First-principles data

Compound; Symmetry; Theory; Formation energy per atom [eV/atom]
Mg₂Zn₄Se₃Te₃; P3m1, No. 156; PET-OMAD-S (machine-learned potential); -0.7